Hf3FeAl4 (#123) was studied in AM05, where its density of states within about 0.2 eV of the Fermi level equals 0.729 states/eV per atom.
Within HSE06, Sc6Ga2N (#225) (+1% biaxial strain parallel to (001), zero out-of-plane strain) is found to have a density of states within about 0.2 eV of the Fermi level of 0.787 states/eV per atom.